## atomic Cl adsorbed on Al/Ni-terminated NiAl(110)
RPBE//rev-vdW-DF2 results
remark: the same calculation in rev-vdW-DF2 missed its lab check on binding energies
adsorption free energy in the harmonic approximation at 200 °C and 10 Pa: -1.80 eV
adsorption free energy in the harmonic approximation at 300 °C and 10 Pa: -1.60 eV
adsorption free energy in the harmonic approximation at 400 °C and 10 Pa: -1.40 eV

## splitting of surface-bound BO into adsorbed boron and oxygen atoms on Si-terminated NiSi2(111)
harmonic transition-state theory on optB88-vdW//rev-vdW-DF2 results
remark: the same calculation in rev-vdW-DF2 missed its lab check on barriers
log10(k1/s⁻¹), forward step, T = 200 °C: -9.8
log10(k1/s⁻¹), forward step, T = 300 °C: -5.8
log10(k1/s⁻¹), forward step, T = 400 °C: -3.0
300 °C reverse rate constant per site at unit coverages, log10(k/s⁻¹): 8.3

## nitrogen vacancy near the interface of silicon (001) with Si2N2O, 0.4 Å into the amorphous Si2N2O from interface 1, total charge +1, reaction: among the atoms of the N vacancy + H2, a step that breaks Si-Si and H-H and forms Si-H, Si-H and Si-H
HISS + transition-state theory with a kT/h prefactor results
remark: one path at one site in one model; a more direct path may be much lower; the H2 is bound to the site; not checked against measurements
zero-point-corrected log10 of the reverse reaction rate in s⁻¹ at 125 °C: -12.6
zero-point-corrected log10 of the reverse reaction rate in s⁻¹ at 400 °C: -2.0

## amorphous phase of In-Ga-Zn-O with 4:1:1 cation stoichiometry, Ga atom (bonded to 5 O; to 4 O without the defect; 3.85 Å from the defect) at interstitial H (charge -1; as a hydroxyl; nearest metals In at 2.4 Å, Zn at 2.5 Å, In at 2.5 Å, In at 2.8 Å and In at 2.9 Å)
HSE06 on r2SCAN geometries results
remark: such values missed their lab check; a learned potential made the glass; metals trap two of the electrons, and in HSE06 such forms are almost never as stable as charge +1; includes a lasting rearrangement of the glass; the sign means little, as η is near 1
C_Q (e²qQ/h) of ⁷¹Ga: 7.6 MHz

## gaseous NiO(OH)⁺, quintet, cation of: hydroxooxonickel
ωB97X-D3(BJ) results
remark: a ground state's spin is unsure
zero-point vibrational energy: 0.341 eV

## Ga-Zn-O in the amorphous phase (Ga:Zn at. ratio 5:1), O atom (bonded to 3 Ga; 2.86 Å from the defect) at interstitial H (charge -1; as a hydroxyl; nearest metals Ga at 2.3 Å, Zn at 2.8 Å, Ga at 3.0 Å, Ga at 3.1 Å and Ga at 3.1 Å)
LAK on r2SCAN geometries results
remark: such values missed their lab check; a learned potential made the glass; metals trap two of the electrons, and in HSE06 such forms are almost never as stable as charge +1
nuclear quadrupole coupling constant C_Q of ¹⁷O: -4.87 MHz

## a free-standing (111) film of 3 cation layers cut from monoclinic (P21/c) Hf0.5Zr0.5O2, Hf and Zr in alternate planes, with 4 × (O replaced by 2 F) on each face per 49 Å² cell
r2SCAN+rVV10 results
remark: not checked against measurements
surface stress fxx (x along the 7.29 Å cell edge, tensile > 0): -0.01 N/m
τ⊥ (surface stress normal to the 7.29 Å cell edge, tension positive): 1.43 N/m
magnitude of the surface shear stress along the 7.29 Å cell edge: 0.87 N/m

## clean InP(110), reaction Ga(CH3)3(g) → Ga(CH3)2* + CH3* (dissociative adsorption; Ga(CH3)2 goes to the P atom and CH3 to the In atom) at two bonded surface atoms (bare In and bare P), 1.47 nm² cell
r2SCAN+rVV10 results
remark: not checked against measurements
reactant Ead (negative for exothermic adsorption): -1.25 eV
relative energy of the product (non-interacting reactants taken as zero): -1.26 eV

## dissociation step *CHC(O)CHCCHC → *CCHCCHCO + *CH on the (0001) facet of Ru
r2SCAN+rVV10//rev-vdW-DF2 results
remark: not checked against measurements
reaction energy for separately adsorbed reactants and products: -0.84 eV

## amorphous phase of In-Ga-Zn-O with 1:1:2 cation stoichiometry, Zn atom (bonded to 3 O; 2.95 Å from the defect) at interstitial H (charge +1; as a hydroxyl; nearest metals Zn at 2.4 Å, Zn at 2.6 Å, Zn at 2.9 Å, In at 2.9 Å and In at 3.4 Å)
DFT (r2SCAN) results
remark: not checked against measurements; a learned potential made the glass; without the cell's charged background, about 0.2 eV higher per unit of positive charge; with the core hole its sign may differ
Zn 1s binding energy shift in the initial-state approximation, relative to the Zn mean in the pristine film: 1.18 eV
Zn 1s binding energy shift in the initial-state approximation, relative to the same atom without the defect: 0.32 eV

## reaction Rh(Me-amd)(CO)2(g) → Rh(s) + CH3NC(CH3)NCH2(g) + 2 CO(g) + 1/2 H2(g), Me-amd: N,N'-dimethylacetamidinate
ωB97M(2) with measured sublimation enthalpies results
remark: the same calculation in ωB97M-V missed its lab check
ΔrH(298 K): 1.81 eV

## CH3NCH2O adsorbed on Cu(111)
r2SCAN+rVV10//rev-vdW-DF2 results
remark: the same calculation in rev-vdW-DF2 missed its lab check
formation energy relative to CH4(g), NH3(g), H2O(g) and H2(g): 2.72 eV